DFT results

We ran r²SCAN on Ti4SiPN2 (space group P-6m2) and found that its interband contribution to ε_2 at 3 eV is 15 and its interband contribution to ε_2 at 5 eV is 9.0.